triclinic NaGdCd₁₀O₈S₄ [P1] / r2SCAN / D_calc 5.70 g cm⁻³ / energy relative to the most stable decomposition products 148 meV per atom / E_coh per atom 3.34 eV per atom